First-principles data

r²SCAN predicts that tetragonal Nb4N3 has a cell volume per atom of 12 Å3/atom.